Simulation summary

According to DFT (LDA), Hg2MgSSe2 [P3m1] (remark: doubtful: it includes the strain energy of another functional's geometry) has an enthalpy of formation of -0.59 eV/atom.
At the DFT-PBEsol level, the manganese iron germanide MnFe$_{2}$Ge$_{3}$ [No. 65] shows a volume of 14.0 Å^3/atom.
According to DFT-HSE06, Zr$_{3}$CoPtNiAl$_{3}$ [No. 174] has a DOS near E$_{F}$ (about ±0.2 eV) of 0.323 states/eV per atom.
At the DFT-PBEsol level, CaMg5Se6 [C2/m] (+1% biaxial strain in the (100) plane, other dimensions held) shows a calculated band gap of 2.06 eV.
According to DFT-PBEsol, TiN [P-6m2] (remark: doubtful) has a magnetic moment per atom of 0.21 Bohr magnetons per atom.
At the DFT-HSE06 level, the lanthanum gallium aluminum antimonide LaGa$_{2}$AlSb$_{4}$ [No. 12] (on the lattice of InGa2AlSb4) shows a calculated band gap of 0.00 eV.
According to DFT-PBEsol, InGaO$_{3}$ II (-2.25% uniaxial strain along [11-20]) (remark: without LO-TO splitting) has a top zone-centre optical mode of 649 cm-1.
According to SevenNet-0 (machine-learned potential), the barium strontium calcium telluride BaSr$_{2}$CaTe$_{4}$ [No. 65] has a volume of 38.3 Å^3/atom.
According to DFT-HSE06, the bismuth gallium fluoride BiGaF$_{6}$ [No. 148] (+1% biaxial strain in the (11-20) plane, other dimensions held) has a calculated band gap of 6.14 eV.
At the DFT-PBEsol level, Ir4Mg3In5 [P-43m] shows a lowest optical-branch frequency at the BZ center (negative for an imaginary mode) of 70.39 cm-1.
According to WC, Ga3InP3Sb [Amm2] (remark: doubtful: the gap is so narrow that the bands may be inverted) has an electron effective mass of 0.06 m_0.
According to r2SCAN+SOC, CuAlSeTe [No. 9] has an electron effective mass of 0.14 m_0.
According to optB88-vdW, intermetallic TiPt$_{4}$Al [No. 65] (+2% biaxial strain in the (001) plane) has a calculated band gap of 0.00 eV.
According to DFT-PBEsol, Ca3MgPNI2 [Pm] has an enthalpy of formation of -1.27 eV/atom.
At the DFT-PBEsol level, intermetallic W$_{3}$V [No. 63] shows an electrical resistivity at 300 K of 4.6 uOhm cm.
According to DFT-PBEsol, Ti6Ru2ZnCd3 [I4mm] has an enthalpy of formation of -0.24 eV/atom.
According to DFT-PBEsol, Li2BaZrO4 [I-42m] has a calculated band gap of 4.09 eV.
According to DFT-PBEsol, TiPt6Si4 [P-6m2] has a DOS near E$_{F}$ (about ±0.4 eV) of 0.499 states/eV per atom, an arithmetic mean of the Voigt and Reuss shear moduli of 48.62 GPa, a VRH Young's modulus of 136.0 GPa, an elastic stiffness c11 of 293.5 GPa, an elastic stiffness c12 of 200.6 GPa and an elastic stiffness c13 of 183.1 GPa.
At the DFT-HSE06 level, intermetallic ScCu$_{4}$Cd [No. 216] shows a lowest optical-branch frequency at the BZ center (negative for an imaginary mode) of 103.0 cm-1.
According to HSE06+BSE, ordered Sc$_{0.25}$Al$_{0.75}$N [No. 6] (+3% biaxial strain in the (100) plane) has a refractive index at λ = 589 nm from the Bethe–Salpeter equation of 2.426.
At the DFT-PBEsol level, intermetallic LiAu$_{5}$Al [No. 123] shows a DOS near E$_{F}$ (about ±0.2 eV) of 0.309 states/eV per atom.
At the DFT-r2SCAN level, intermetallic TaMo$_{3}$Ni$_{2}$ [No. 42] shows an enthalpy of formation of 0.00 eV/atom.
According to DFT-r2SCAN, Ti$_{6}$Al$_{3}$CN$_{2}$ [No. 8] has a volume of 13.3 Å^3/atom.
At the DFT-PBEsol level, ZnCd$_{3}$SSe$_{2}$Te [No. 8] (+2% uniaxial strain along [010]) shows a calculated band gap of 0.51 eV.
According to r2SCAN+rVV10, Zr3Sn2S5Se5 [P3m1] has a directional harmonic mean hole mass ⟨1/m$_{h}$*⟩⁻¹ of 0.293 m_0.
At the rVV10 level, H$_{2}$I$_{3}$ [No. 43] (remark: doubtful: the k-mesh, or the interpolation on it, may be too coarse) shows a unit-cell parameter a of 3.074 Å and a mean nearest-neighbour distance of 2.145 Å.
At the DFT-PBEsol level, ordered Ga$_{0.5}$Al$_{0.5}$As [No. 25] (remark: without LO-TO splitting) shows a top zone-centre optical mode of 368 cm-1.
At the r2SCAN+D3(BJ) level, CdSbO$_{2}$F [No. 11] shows a smallest first-neighbour distance of oxygen of 1.957 Å and a distance from O to its farthest first-shell neighbor of 2.136 Å.
At the GAM level, chromium disilicide [No. 70] (+2% biaxial strain in the (001) plane) shows an E$_{strain}$ of 14.23 meV per atom and a ⟨σ$_{∥}$⟩ (tension positive) of 10.83 GPa.
At the SevenNet-0 (machine-learned potential) level, intermetallic RhPt$_{5}$ [No. 12] (remark: without LO-TO splitting) shows a top zone-centre optical mode of 175 cm-1.
At the r2SCAN+D3(BJ) level, the barium strontium calcium oxide Ba$_{2}$Sr$_{2}$CaO$_{5}$ [No. 8] shows an ε$_{∞}$ (isotropic average) of 3.724 and a direction-averaged n(0) of 1.930.
According to DFT-PBEsol, the yttrium scandium indium nitride Y$_{2}$ScInN$_{4}$ [No. 65] (at 2.5 GPa) has a volume of 13.0 Å^3/atom.